First-principles data

[GGA-PBEsol] fluorite-type PtGa2: lattice constant a = 5.922 Å, density = 10.70 g/cm³, mean distance to the nearest neighbour = 2.564 Å, shortest distance from Ga to its first shell of neighbours = 2.564 Å, longest distance from Ga to its first shell of neighbours = 2.564 Å; vs experimental value: a = 5.923 Å (cubic)
[GGA-PBEsol] CuAu-ordered Ga0.5Al0.5N (P-4m2), (001) biaxial strain, ε = -1%: lattice constant a = 3.112 Å, lattice constant c = 4.474 Å, density = 4.780 g/cm³, mean distance to the nearest neighbour = 1.903 Å, shortest distance from Ga to its first shell of neighbours = 1.943 Å, longest distance from Ga to its first shell of neighbours = 1.943 Å